Computed values

formula  symmetry  theory  result
CuGa2Si2As5  C2  HSE  computed E$_{g}$ (direct) 1.16 eV; D$_{calc}$ 4.89 g cm⁻³; energy relative to competing phases 17 meV per atom
rubidium rhodium indium hydride (Rb$_{2}$RhInH$_{6}$)  No. 225  HSE  computed E$_{g}$ (direct) 1.47 eV
Sr$_{4}$As$_{2}$BrCl  No. 10  HSE  computed E$_{g}$ (direct) 2.01 eV
ZnSn4O2(BO3)2  P-4  HSE  computed E$_{g}$ (direct) 3.21 eV